First-principles data

(114)[1-10] Σ9 symmetric tilt grain boundary in fcc Cu, loaded normal to the GB at 0 K, lateral dimensions fixed, 54-site bicrystal, minimum width 2.5 Å, GB spacing 12 Å, 450 eV cutoff, strain relative to the clean bicrystal length, tension positive | DFT (r2SCAN) (remark: a lower structure of the boundary may exist; the cell's two boundaries interact) | tensile stress at 0% strain 0.7 GPa | tensile stress at 3% strain 5.9 GPa | tensile stress at 6% strain 9.7 GPa | tensile stress at 9% strain 12.3 GPa | tensile stress at 12% strain 14.5 GPa | tensile stress at 15% strain 15.6 GPa